DFT results

Q: What does ωB97M-V/SMD//B3LYP-D4 with no outer waters give for the aqueous species VOF3(OH)(H2O)⁻ (S = 0 state in a distorted octahedral environment)?
A: The intrinsic atomic orbital charge on V is 1.58 e, the mean intrinsic atomic orbital charge per F ligand is -0.60 e, the intrinsic atomic orbital charge on the oxo ligand is -0.47 e, the intrinsic atomic orbital charge on the hydroxide ligand is -0.39 e, the intrinsic atomic orbital charge on the water ligand is 0.07 e and the intrinsic atomic orbital charge on the most positive H is 0.419 e.